Calculated properties

DFT (PBEsol) run on interphase-boundary diffusion of Mo along coincidence-matched Rh(111)/O-terminated α-quartz SiO2(0001), matched at 13:4 surface cells, rotated by 13.9°, SiO2 strained by -1.5% and -1.5% (remark: the same calculation in r2SCAN missed its lab check; an idealized interface) finished: activation energy for migration of the Mo–vacancy pair on Rh sites along [-101] = 3.16 eV, activation energy for migration of the Mo–vacancy pair on Rh sites along [1-21] = 3.16 eV
PBEsol on r2SCAN geometries run on Ti5Si3 (P63/mcm, No. 193), substitutional vanadium on the Ti site, the lowest of the inequivalent sites (remark: not checked against measurements) finished: defect formation energy of dissolved V, chemical potentials fixed by bulk V and bulk Ti = 0.08 eV
r2SCAN meta-GGA run on a regular Si-O bond near the interface of Si4O5N2 on Si(001), 1.4 Å into the amorphous Si4O5N2 from interface 1, total charge 0, reaction: among the atoms of Si-O + H2O, a step that breaks O-H and forms Si-O and O-H (remark: one path at one site in one model; a more direct path may be much lower; not checked against measurements) finished: forward activation energy = 1.94 eV, Ea,rev = 1.02 eV
optB88-vdW//rev-vdW-DF2 run on Si2Cl6 adsorbed on Si-terminated tetragonal MoSi2(112) precovered with 8.1 CO per nm², 1.24 nm² cell (remark: the same calculation in rev-vdW-DF2 missed its lab check on clean surfaces; the surface itself rearranges; the layer rearranges into a lower form than its reference; an adsorbed state may be short-lived; the layer has a lower arrangement that the search missed; may include a further rebuilding of the surface) finished: adsorption energy ΔE_ads (exothermic negative) = -0.74 eV, change in adsorption energy relative to the clean surface (positive = weaker binding) = 0.00 eV
r2SCAN on r2SCAN+rVV10 geometries run on bare cubic TaN(100), distorted, surface Ta atom (bonded to 5 N, and to Cl of the adsorbate; 0.7 Å below the adsorbate-free surface's top heavy atom; one of 2 alike) beside intact adsorbed TaCl5, coverage 0.65 per nm² (remark: the thin slab distorts; the surface is metastable, as it has a lower form) finished: ground-state QTAIM charge of Ta = 1.96 e, Bader atomic charge q(Ta) in the core-hole final state, hole charge counted = 1.47 e
PBEsol ΔSCF on r2SCAN+rVV10 geometries run on OH-terminated amorphous InGaZnO4 (6.9 OH nm⁻²), surface O atom (bonded to Ga, and to Ti of the adsorbate; 0.4 Å below the adsorbate-free surface's top heavy atom) beside the adsorbed product of the step O-TiCl3* + H2O → O-TiCl2(OH)* + HCl (earlier: TiCl4 binds at O-H and loses Cl as HCl), coverage 0.86 per nm² (remark: its lab check passed, but had no case like this; one small patch, and a learned potential made the glass; the surface is metastable, as it has a lower form; the product may have lower forms) finished: O 1s core-level binding energy (CLBE, from the surface's pre-adsorption vacuum level, aligned to one measured peak) = 535.75 eV, EB(O 1s) − EB(substrate O 1s) = 1.11 eV
optB88-vdW//rev-vdW-DF2 run on CH3O on N(CH3)2-precovered Mo(321) (3.6 N(CH3)2/nm²), 1.11 nm² cell (remark: the same calculation in rev-vdW-DF2 missed its lab check on clean surfaces) finished: ΔEf (vs. CH4(g), H2O(g), H2(g)) = -0.29 eV, change in adsorption energy relative to the clean surface (positive = weaker binding) = 0.63 eV
r2SCAN meta-GGA run on amorphous-phase Ga2O3, Ga atom (bonded to 6 O; 3.70 Å from the defect) at interstitial H (charge -1; as H on metal; nearest metals Ga at 1.6 Å, Ga at 2.8 Å, Ga at 2.9 Å, Ga at 3.0 Å and Ga at 3.2 Å) (remark: such values missed their lab check; a learned potential made the glass; usually not the lowest form at this charge) finished: quadrupole interaction constant C_Q of the ⁷¹Ga nucleus = -19.4 MHz, η (EFG) = 0.60
harmonic transition-state theory on rev-vdW-DF2 run on the reaction Al(C2H5)Cl* → Al(C2H5)* + Cl* on Al/Ru-terminated RuAl(110) (remark: this method missed its lab check on barriers) finished: log10(k1/s⁻¹), forward step, T = 200 °C = 11.6, log10(k1/s⁻¹), forward step, T = 300 °C = 11.9, log10(k1/s⁻¹), forward step, T = 400 °C = 12.1, log₁₀(k_−1/s⁻¹), reverse step, per site with θ = 1 for each reacting adsorbate, T = 300 °C = 11.3
r2SCAN on HSE06 geometries run on 4H-SiC, complex of a C antisite on the Si site and substitutional S on the C site, 4H polytype, charge +1, spin 1/2, on the hexagonal site of C and the quasi-cubic site of Si, about Cs symmetry, nucleus: C with 3 C at 1.56 to 1.58 Å, part of the defect and with the most spin finished: atomic spin population (Voronoi partitioning) = 0.564 electrons
r2SCAN ΔSCF on r2SCAN+rVV10 geometries run on clean (111) surface of iridium, Mo atom (in Cl4Mo; bonded to 4 Cl, and to 2 Ir of the surface) of the adsorbed product of the step MoCl5 → MoCl4* + Cl*, coverage 0.98 per nm² (remark: its lab check passed, but had no case like this; its calibration, in a metal, may not carry over; the product may have lower forms; about the mean of a spin-split line; less sure for a transition metal in a compound) finished: Mo 3d5/2 BE (vs. EF, one-point calibration to experiment) = 228.79 eV
DFT-LDA run on tetragonal (P42/nmc) ZrO2 doped with 12.5 at.% Ce (cation basis), clamped to the polar phase's (111) plane at +2% biaxial strain, in its own lowest orientation, one quasi-random Zr28Ce4O64 cell (remark: the same calculation in r2SCAN+rVV10 missed its lab check; the tetragonal cell is distorted, and is tetragonal only on average) finished: energy relative to the polar orthorhombic Pca2_1 film = -10.2 meV per formula unit
HSE06 hybrid DFT run on GaP, substitutional Cd on the Ga site, in its lowest form at each charge (remark: not checked against measurements) finished: relaxation volume for q = -1, EF at the VBM = 8.8 Å³, relaxation volume at charge -1, Fermi level at the bottom of the conduction band = 12.0 Å³, biaxial strain coefficient of the formation energy ((001) plane, tensile strain positive) in charge state -1, Fermi energy at the valence-band maximum = -55 meV/%, formation energy change per unit tensile strain under [110] uniaxial stress, q = -1, EF at the valence band maximum = -27 meV/%
harmonic transition-state theory on RPBE//rev-vdW-DF2 run on loss of one H atom from adsorbed Rh(CH2CHCH2)(CO)2 to the Rh(111) surface, leaving Rh(CH2CHCH)(CO)2* and H*, at a CH2CHCH2 precoverage of 2.0 per nm², 1.01 nm² cell (remark: may be too fast, as any rise to the separated fragments isn't counted) finished: log10(k1/s⁻¹), forward step, T = 200 °C = 3.1, log10(k1/s⁻¹), forward step, T = 300 °C = 4.8, log10(k1/s⁻¹), forward step, T = 400 °C = 6.0, log10 of the reactive uptake coefficient at 300 °C, excluding site blocking by the layer = -3.8
PBEsol ΔSCF on HSE06 geometries run on monoclinic-phase (001) HfO2 on top of a-SiO2, Hf atom (bonded to 6 O at 2.07 to 2.37 Å; 2.0 Å from the defect's centre; 4.2 Å into the monoclinic HfO2 from the interface) at an O vacancy (charge -2; 5.9 Å into the monoclinic HfO2 from the interface) in a stack (remark: atoms' shifts narrowly missed their lab check; one small model of the interface; the frozen core made Hf's shifts 21% too large in test molecules) finished: ΔBE (Hf 4f, same atom, with defect minus without) = -1.86 eV, initial-state contribution to the Hf 4f core-level shift relative to the same atom without the defect = -1.04 eV, ΔEB^final(Hf 4f), screening term only, vs. the same atom without the defect = -0.82 eV
HSE06 hybrid DFT run on AlN, complex of substitutional B on the Al site and substitutional Ge on the Al site, charge 0, spin 1/2, about C1 symmetry, nucleus: Al with 4 N at 1.85 to 1.90 Å, 3.24 Å from the atom with the most spin (remark: this charge is never the stable one) finished: ²⁷Al nuclear quadrupole coupling constant (NQCC) = 2.10 MHz, quadrupole asymmetry parameter = 0.55, atomic spin population (Voronoi partitioning) = 0.020 electrons, s-projected spin magnetization within the atom's PAW sphere = 0.004 electrons, Np↑ − Np↓ in the atom's PAW sphere = 0.005 electrons, d-projected spin magnetization within the atom's PAW sphere = 0.003 electrons
r2SCAN+rVV10 run on SiMe3Cl adsorbed on α-cristobalite SiO2(101) with 4.9 Cl per nm², coverage 0.61 per nm², intact finished: total Bader charge summed over the adsorbate atoms, net of nuclear charge = 0.01 e, adsorption-induced change in vacuum level, ΔE_vac = -0.35 eV
rev-vdW-DF2 run on BHN(C(CH3)(NCH3))(CH3) on Ru(10-11) (remark: this method missed its lab check; some starts fell apart, so it may be short-lived) finished: ΔE_form (ref. BH3(g), NH3(g), CH4(g), H2(g)) = -0.37 eV
HSE06-D3(BJ) run on β-Si3N4(10-10) with NH2 and NH coverages of 4.5 and 4.5 nm⁻², band of the symmetric C-H stretch of CH3 bonded to Si (3 modes per cell) at the reacting site after the step N-H* + SiMe3(NMe2) → N-SiMe3* + HNMe2, 1.3 nm² cell (remark: the product may have lower forms) finished: average length of the stretching bonds = 1.094 Å
ωB97M-V//ωB97X-D3(BJ) run on oxidative addition MoCl4(g) + H2S(g) → MoH(SH)Cl4(g) finished: singlet-path transmission coefficient κ (Eckart tunneling, highest TS, 100 °C) = 1, singlet-path transmission coefficient κ (Eckart tunneling, highest TS, 200 °C) = 1, singlet-path transmission coefficient κ (Eckart tunneling, highest TS, 300 °C) = 1, singlet-path transmission coefficient κ (Eckart tunneling, highest TS, 400 °C) = 1
r2SCAN+rVV10 run on Si(100)-(2×1), with one H on each dimer atom, etch step (*Si)2(*SiH)Si• + SF4(g) → (*Si)2(*SiH)SiF + SF3(g) (the dangling bond taking F from SF4), 1.18 nm² cell (remark: this method missed its lab check on barriers; semilocal DFT tends to lower or remove radicals' barriers) finished: E(TS) − E(adsorbed reactants) = 0.48 eV, transition-state energy relative to the separated reactants = -0.15 eV, Ea,rev (from adsorbed products) = 1.82 eV
PBE0-D3(BJ)/SMD//B3LYP-D4 run on the aqueous oxidation of the Si-H bond of Si(SiH3)2(OH)-H (a cluster model of silicon) by peracetic acid with HF, 3 further explicit waters, etchant at 1 mol/L, its parts already together, multistep oxidation (remark: this method missed its lab check; in ωB97M-V/SMD it lies below a neighboring minimum, so is no barrier from that side) finished: Gibbs energy of activation for TS1 measured from the separated reactants (Si-O formation and H transfer, 25 °C) = 54.2 kJ/mol
r2SCAN meta-GGA run on HfN (Fm-3m) finished: bulk electronic density of states at EF = 0.293 states/(eV atom)
B3LYP-D4/C-PCM run on intermediate in the aqueous cleavage of the Si-O bond of Si(OH)2-O in the ring Si(OH)2O(SiH2O)2 (a cluster model of strained SiO2) by HF with H3PO4, 3 further explicit waters, etchant at 1 mol/L, its parts already together, associative path; at this point: adduct finished: Si–O(leaving group) distance = 1.787 Å, new Si–F bond length = 1.730 Å, angle subtended at the central atom by the added group and the leaving group = 174 °